Simulation summary

| crystal | space group | system | theory | remark | result |
|---|---|---|---|---|---|
| Cl-covered CoSi2(111), Si-Co-Si trilayer terminated (3.6 Cl per nm², starting from the bare surface) | - | reaction 1/2 Cl2(g) → Cl(surface), 1.10 nm² surface cell | RPBE//r²SCAN+rVV10 | not checked against measurements | mean energy change of the reaction on going from zero to this coverage -1.55 eV; average reaction energy from 0.9 per nm² to this coverage -1.58 eV |
| amorphous-phase Ga2O3 | - | Ga atom (with a share of the trapped electrons; neighbours O at 1.83, 1.89 and 1.95 Å; nearest metal Ga at 2.52 Å; 1.42 Å from the defect) at an O vacancy (charge 0; the missing O was bonded to 3 Ga; nearest metals Ga at 1.4 Å, Ga at 1.8 Å, Ga at 2.2 Å, Ga at 2.8 Å and Ga at 3.0 Å) | r2SCAN | such values missed their lab check; a learned potential made the glass | NQCC C_Q for Ga-71 19.2 MHz; quadrupole asymmetry parameter η 0.57 |
| gaseous SnCl2(NMe3) | - | name: dichloro(trimethylamine)tin | binary-encounter-Bethe (BEB) theory on G0W0 levels//ωB97X-D3(BJ) | not checked against measurements | total electron-impact ionization cross section at 70 eV 22.8 Å²; total electron-impact ionization cross section at 100 eV 21.7 Å²; total electron-impact ionization cross section at 200 eV 16.7 Å²; total electron-impact ionization cross section at 500 eV 9.51 Å²; total electron-impact ionization cross section at 1000 eV 5.70 Å² |
| Ge(100)-(2×1):H,OH with one of each on every dimer and all OH along the same edge of the row | - | surface O atom (bonded to Ge, and to In of the adsorbate; level with the adsorbate-free surface's top heavy atom) beside the adsorbed product of the step O-H* + InMe3 → O-InMe2* + CH4, adsorbed at an areal density of 0.78/nm² | HSE06 ΔSCF on r²SCAN+rVV10 geometries | its lab check passed, but had no case like this; the product may have lower forms | O 1s core ionization energy (relative to the vacuum level of the surface with no adsorbate, calibrated using one experimental peak) 533.85 eV |
| a regular Ga-O bond near the interface of amorphous SiO2 on β-Ga2O3(-201) | - | 0.0 Å into the β-Ga2O3 from interface 1, total charge 0, reaction: Ga-O + HF → Ga-F + H-O | HSE06 + transition-state theory with a kT/h prefactor | one path at one site in one model; a route with other bond changes is lower; may include a change elsewhere in the stack; not checked against measurements | order of magnitude, log10(k/s⁻¹), of the forward rate with zero-point vibrational energy correction at 125 °C -2.0; order of magnitude, log10(k/s⁻¹), of the forward rate with zero-point vibrational energy correction at 400 °C 4.3; log10(k_rev/s⁻¹) with zero-point energy correction at 125 °C 0.3; log10(k_rev/s⁻¹) with zero-point energy correction at 400 °C 5.7 |
| bare AlN(10-10) | - | ordered monolayer of the phosphonic acid C6H2F5O3P (R-PO(OH)2 → RPO3H* + H*, R = pentafluorophenyl, H* on a surface anion), 3.24 molecules per nm², 2 per cell | optB88-vdW on rev-vdW-DF2 geometries | this kind of calculation missed its lab check; such changes were mostly too negative; protons moved, so the layer isn't quite the equation's product | change in work function after coating, taken as the vacuum-level step with band bending neglected 2.32 eV |
| InAl3P4 | P-43m, #215 | substitutional Pt on the In site, alloy with ordered site occupancies | DD-RSH-CAM | - | nearest-neighbour distance dNN of Pt (neighbour: P), charge -1 2.36 Å; displacement of Pt from the lattice site in charge state -1 0.17 Å; nearest-neighbour distance dNN of Pt (neighbour: P), charge -2 2.36 Å; displacement of Pt from the lattice site in charge state -2 0.01 Å |
| reaction Ti(N(CH3)2)2Cl2* → Ti(CH3NCH2)(N(CH3)2)Cl2* + H* on Al-terminated γ-TiAl(110) precovered with 7.3 Cl per nm² | - | surface cell area 1.37 nm² | r²SCAN+rVV10//rev-vdW-DF2 | the same calculation in rev-vdW-DF2 missed its lab check on clean surfaces' barriers; the layer has a lower arrangement that the search missed; the barrier may be too high, as the path starts above the reactants' lowest state; the surface itself rearranges; counts from the reactant's rearranged layer; the top may be too high, as its layer is in a higher form than the reactant's; the search may have missed a lower arrangement of the layer; may include a further rebuilding of the surface; the layer is metastable; the barrier may be too low, as DFT didn't follow the whole path; any barrier to entering the layer is left out; the slab's lower magnetic state isn't used | saddle-point energy with respect to the gaseous reactant -0.10 eV |